We ran harmonic transition-state theory on optB88-vdW//rev-vdW-DF2 on the bond scission of adsorbed SiCl₂CH₃ that gives CH₃* and SiCl₂* on Si-terminated MoSi₂(112) with the tetragonal crystal structure (remark: the same calculation in rev-vdW-DF2 missed its lab check on barriers; only an estimate, as no saddle converged) and found that its log10 k_f(200 °C) in s⁻¹ is 0.4, its log10 k_f(300 °C) in s⁻¹ is 2.4, its log10 k_f(400 °C) in s⁻¹ is 3.9 and its 300 °C reverse rate constant per site at unit coverages, log10(k/s⁻¹) is 1.9. We ran harmonic transition-state theory on rev-vdW-DF2 on the reaction Al(Cp)* → Al* + (Cp)* on Al-terminated Al3Ti(110) (remark: this method missed its lab check on barriers) and found that its log10 k_f(200 °C) in s⁻¹ is 4.6, its log10 k_f(300 °C) in s⁻¹ is 6.0, its log10 k_f(400 °C) in s⁻¹ is 7.0, its 300 °C reverse rate constant per site at unit coverages, log10(k/s⁻¹) is 9.3 and its log10 of the reactive sticking coefficient at 300 °C is 0.0. We ran harmonic transition-state theory on RPBE//rev-vdW-DF2 on the splitting of surface-bound HF into adsorbed fluorine and hydrogen atoms on Mo(111) and found that its log10 k_f(200 °C) in s⁻¹ is 12.5, its log10 k_f(300 °C) in s⁻¹ is 12.5, its log10 k_f(400 °C) in s⁻¹ is 12.6, its 300 °C reverse rate constant per site at unit coverages, log10(k/s⁻¹) is -1.2 and its log10 of the reactive sticking coefficient at 300 °C is -0.2. When the reaction HMe-amd* → Me-amd* + H* on Rh(111) (HMe-amd: N,N'-dimethylacetamidine, Me-amd: N,N'-dimethylacetamidinate) is calculated with harmonic transition-state theory on rev-vdW-DF2 (remark: this method missed its lab check on barriers), the log10 k_f(200 °C) in s⁻¹ is 8.5, the log10 k_f(300 °C) in s⁻¹ is 9.6, the log10 k_f(400 °C) in s⁻¹ is 10.3, the 300 °C reverse rate constant per site at unit coverages, log10(k/s⁻¹) is 6.3 and the log10 of the reactive sticking coefficient at 300 °C is 0.0. We ran harmonic transition-state theory on rev-vdW-DF2 on CH₃CH dissociation into CH₃ and CH on the Ni-terminated (100) surface of δ-Ni₂Si (lattice axes b < a < c) (remark: this method missed its lab check on barriers) and found that its log10 k_f(200 °C) in s⁻¹ is 0.8, its log10 k_f(300 °C) in s⁻¹ is 2.9, its log10 k_f(400 °C) in s⁻¹ is 4.5 and its 300 °C reverse rate constant per site at unit coverages, log10(k/s⁻¹) is 5.3. When Si₂H₆* → 2 SiH₃* on O-precovered Ru(0001) (5.9 O/nm²) (A = 1.02 nm²) is calculated with harmonic transition-state theory on r²SCAN+rVV10//rev-vdW-DF2 (remark: the same calculation in rev-vdW-DF2 missed its lab check on clean surfaces' barriers; an adsorbate has partly split; it may split as it lands), the log10 k_f(200 °C) in s⁻¹ is 6.3, the log10 k_f(300 °C) in s⁻¹ is 7.5 and the log10 k_f(400 °C) in s⁻¹ is 8.3. When the reaction cyclo[C(CCH)CCCHCH]* → CHCC(C)CHCHC* on Ir(211) is calculated with harmonic transition-state theory on optB88-vdW//rev-vdW-DF2 (remark: the same calculation in rev-vdW-DF2 missed its lab check on barriers), the log10 k_f(200 °C) in s⁻¹ is 3.8, the log10 k_f(300 °C) in s⁻¹ is 5.4, the log10 k_f(400 °C) in s⁻¹ is 6.5 and the log10(k_−1/s⁻¹), reverse step, T = 300 °C is 1.7. We ran harmonic transition-state theory on r²SCAN+rVV10//rev-vdW-DF2 on Mo(NH₂)F₂* dissociation to MoF₂* + NH₂* on β-Mo₂N(001) (Mo/N termination) (remark: the same calculation in rev-vdW-DF2 missed its lab check on barriers) and found that its log10 k_f(200 °C) in s⁻¹ is 3.7, its log10 k_f(300 °C) in s⁻¹ is 5.3, its log10 k_f(400 °C) in s⁻¹ is 6.4 and its 300 °C reverse rate constant per site at unit coverages, log10(k/s⁻¹) is 8.7. We ran harmonic transition-state theory on RPBE//rev-vdW-DF2 on the elementary step CHNH₂* → NH₂* + CH* on NiSi(111) with mixed Ni/Si termination and found that its log10 k_f(200 °C) in s⁻¹ is 7.1, its log10 k_f(300 °C) in s⁻¹ is 8.3, its log10 k_f(400 °C) in s⁻¹ is 9.1 and its 300 °C reverse rate constant per site at unit coverages, log10(k/s⁻¹) is 0.4. We ran harmonic transition-state theory on r²SCAN+rVV10//rev-vdW-DF2 on the reaction SiCl2N(CH3)2* → SiClN(CH3)2* + Cl* on Si-terminated ZrSi2(021) (axes c < a < b) (remark: the same calculation in rev-vdW-DF2 missed its lab check on barriers; the barrier may be too low, as DFT didn't follow the whole path) and found that its log10 k_f(200 °C) in s⁻¹ is 7.1, its log10 k_f(300 °C) in s⁻¹ is 7.8, its log10 k_f(400 °C) in s⁻¹ is 8.4 and its 300 °C reverse rate constant per site at unit coverages, log10(k/s⁻¹) is 3.3. We ran harmonic transition-state theory on rev-vdW-DF2 on the reaction Ti(C6H6)2* → Ti(cyclo[CCHCHCHCHCH])(C6H6)* + H* on Si-terminated TiSi(210) (axes b < c < a) (remark: this method missed its lab check on barriers) and found that its log10 k_f(200 °C) in s⁻¹ is 10.1, its log10 k_f(300 °C) in s⁻¹ is 10.3, its log10 k_f(400 °C) in s⁻¹ is 10.4, its 300 °C reverse rate constant per site at unit coverages, log10(k/s⁻¹) is 5.4 and its log10 of the reactive sticking coefficient at 300 °C is 0.0. When the reaction SiH* → H* + Si* on Si-terminated MnP-type RhSi(011) (axes b < a < c) is calculated with harmonic transition-state theory on r²SCAN+rVV10//rev-vdW-DF2 (remark: the same calculation in rev-vdW-DF2 missed its lab check on barriers), the log10 k_f(200 °C) in s⁻¹ is 9.4, the log10 k_f(300 °C) in s⁻¹ is 10.1, the log10 k_f(400 °C) in s⁻¹ is 10.5 and the 300 °C reverse rate constant per site at unit coverages, log10(k/s⁻¹) is 8.3. When the dissociation of adsorbed CH₃CCHCCH₃ into adsorbed CH₃CCHCCH₂ and H on the Al/Sc-terminated Al₃Sc(111) surface is calculated with harmonic transition-state theory on r²SCAN+rVV10//rev-vdW-DF2 (remark: the same calculation in rev-vdW-DF2 missed its lab check on barriers), the log10 k_f(200 °C) in s⁻¹ is 3.3, the log10 k_f(300 °C) in s⁻¹ is 4.9, the log10 k_f(400 °C) in s⁻¹ is 6.1 and the 300 °C reverse rate constant per site at unit coverages, log10(k/s⁻¹) is 8.1. When CH₃C(O)O(ads) → CH₂C(O)O(ads) + H(ads) on the Ni(111) surface is calculated with harmonic transition-state theory on RPBE//rev-vdW-DF2, the log10 k_f(200 °C) in s⁻¹ is -3.9, the log10 k_f(300 °C) in s⁻¹ is -1.1, the log10 k_f(400 °C) in s⁻¹ is 0.8 and the 300 °C reverse rate constant per site at unit coverages, log10(k/s⁻¹) is 9.3. When NHN(ads) → NH(ads) + N(ads) on the W(110) surface is calculated with harmonic transition-state theory on r²SCAN+rVV10//rev-vdW-DF2 (remark: the same calculation in rev-vdW-DF2 missed its lab check on barriers), the log10 k_f(200 °C) in s⁻¹ is 11.5, the log10 k_f(300 °C) in s⁻¹ is 11.8, the log10 k_f(400 °C) in s⁻¹ is 12.0 and the 300 °C reverse rate constant per site at unit coverages, log10(k/s⁻¹) is -10.7. When loss of one O atom from adsorbed HCO to the surface, forming CH* and O*, on Si-terminated TiSi₂ (C54) (111) is calculated with harmonic transition-state theory on optB88-vdW//rev-vdW-DF2 (remark: the same calculation in rev-vdW-DF2 missed its lab check on barriers; the surface itself rearranges; no saddle, as the path falls straight to the products), the log10 k_f(200 °C) in s⁻¹ is 8.5, the log10 k_f(300 °C) in s⁻¹ is 9.2, the log10 k_f(400 °C) in s⁻¹ is 9.8 and the 300 °C reverse rate constant per site at unit coverages, log10(k/s⁻¹) is -2.9. When dissociation of adsorbed SiF₃N(CH₃)₂ into SiF₂N(CH₃)₂* and F* on Si-terminated TaSi₂(101̄2) is calculated with harmonic transition-state theory on rev-vdW-DF2 (remark: this method missed its lab check on barriers; DFT didn't follow the whole path), the log10 k_f(200 °C) in s⁻¹ is 5.9, the log10 k_f(300 °C) in s⁻¹ is 6.8, the log10 k_f(400 °C) in s⁻¹ is 7.5, the 300 °C reverse rate constant per site at unit coverages, log10(k/s⁻¹) is 0.8 and the log10 of the reactive sticking coefficient at 300 °C is -5.9. When dissociation of adsorbed CH₂CH into C₂H₂* and H* on Si-terminated Mo₃Si(110) is calculated with harmonic transition-state theory on RPBE//rev-vdW-DF2, the log10 k_f(200 °C) in s⁻¹ is 5.8, the log10 k_f(300 °C) in s⁻¹ is 7.1, the log10 k_f(400 °C) in s⁻¹ is 8.0 and the 300 °C reverse rate constant per site at unit coverages, log10(k/s⁻¹) is 10.3. When I abstraction from adsorbed cyclo[C(CH₂CH₃)(SiI₂)CHCHCHCH] giving adsorbed cyclo[C(CH₂CH₃)(SiI)CHCHCHCH] and adsorbed I on Ru/Si-terminated CsCl-type RuSi(110) is calculated with harmonic transition-state theory on rev-vdW-DF2 (remark: this method missed its lab check on barriers), the log10 k_f(200 °C) in s⁻¹ is 9.2, the log10 k_f(300 °C) in s⁻¹ is 9.5, the log10 k_f(400 °C) in s⁻¹ is 9.7 and the 300 °C reverse rate constant per site at unit coverages, log10(k/s⁻¹) is 8.2. When the reaction cyclo[C(CH2CH3)CH2CH2CHCH]* → EtCpH* + H* on Al/Ni-terminated NiAl(110) (EtCpH: 1-ethylcyclopentadiene) is calculated with harmonic transition-state theory on RPBE//rev-vdW-DF2, the log10 k_f(200 °C) in s⁻¹ is 9.2, the log10 k_f(300 °C) in s⁻¹ is 10.0, the log10 k_f(400 °C) in s⁻¹ is 10.6 and the 300 °C reverse rate constant per site at unit coverages, log10(k/s⁻¹) is 10.3. We ran harmonic transition-state theory on rev-vdW-DF2 on BI₃(ads) → BI₂(ads) + I(ads) on the Cu(111) surface (remark: this method missed its lab check on barriers) and found that its log10 k_f(200 °C) in s⁻¹ is 12.4, its log10 k_f(300 °C) in s⁻¹ is 12.4, its log10 k_f(400 °C) in s⁻¹ is 12.4, its 300 °C reverse rate constant per site at unit coverages, log10(k/s⁻¹) is 9.0 and its log10 of the reactive sticking coefficient at 300 °C is 0.0. When CO₂(ads) → CO(ads) + O(ads) on the Pt(111) surface is calculated with harmonic transition-state theory on rev-vdW-DF2 (remark: this method missed its lab check on barriers), the log10 k_f(200 °C) in s⁻¹ is -0.7, the log10 k_f(300 °C) in s⁻¹ is 1.2, the log10 k_f(400 °C) in s⁻¹ is 2.6, the 300 °C reverse rate constant per site at unit coverages, log10(k/s⁻¹) is 4.0 and the log10 of the reactive sticking coefficient at 300 °C is -11.3. When the fragmentation of adsorbed Ta(CO)₃ into Ta(CO)₂ and CO adspecies on Al-terminated Al₃Ta(110) is calculated with harmonic transition-state theory on optB88-vdW//rev-vdW-DF2 (remark: the same calculation in rev-vdW-DF2 missed its lab check on barriers), the log10 k_f(200 °C) in s⁻¹ is -3.2, the log10 k_f(300 °C) in s⁻¹ is -0.4, the log10 k_f(400 °C) in s⁻¹ is 1.5 and the 300 °C reverse rate constant per site at unit coverages, log10(k/s⁻¹) is 6.9. When the dissociation of adsorbed H₂O into adsorbed OH and H on the N/Ti-terminated TiN(100) surface is calculated with harmonic transition-state theory on optB88-vdW//rev-vdW-DF2 (remark: the same calculation in rev-vdW-DF2 missed its lab check on barriers), the log10 k_f(200 °C) in s⁻¹ is 8.7, the log10 k_f(300 °C) in s⁻¹ is 9.3, the log10 k_f(400 °C) in s⁻¹ is 9.7, the 300 °C reverse rate constant per site at unit coverages, log10(k/s⁻¹) is 6.1 and the log10 of the reactive sticking coefficient at 300 °C is -0.9.